Simulation summary

At the r2SCAN meta-GGA level, NaEuW2O8 (space group I-4) shows a magnetisation of 0.45 T.

According to r2SCAN meta-GGA, the 193Ir Mössbauer spectrum of MnRhIr3 (space group Cm) has a mean isomer shift against Ir metal of 0.45 mm/s.

At the r2SCAN+rVV10 level, MnC6O2N6H8 (space group C2/m) shows an electron mass (at 19° from the normal to the ab plane) of 14 m_e and an electron mass (along b) of 21 m_e.

At the r2SCAN+U level, Sr3FeNb2O9 (space group P-1) shows a nearest neighbours (Nb–O) of 1.91 Å, a nearest neighbours (Fe–O) of 2.01 Å and a nearest neighbours (Sr–O) of 2.66 Å.